Q: What does HSE give for the point defect Fe_Zn in wurtzite zinc monoxide (energetically preferred configuration in each charge state) (remark: a charge isn't stable at this strain; not checked against measurements)?
A: The CTL (+1/0) referenced to the valence band edge, cell volume changed hydrostatically by +1.5% is 2.503 eV and the Fermi level above E_V at which the stable charge state changes between +1 and 0, with +2% biaxial strain in the (001) plane is 2.527 eV.

Q: What does HSE give for the point defect V_Si in c-elemental silicon (energetically preferred configuration in each charge state) (remark: the spin is unsure)?
A: The CTL (+1/0) referenced to the valence band edge, cell volume changed hydrostatically by +1.5% is 0.243 eV.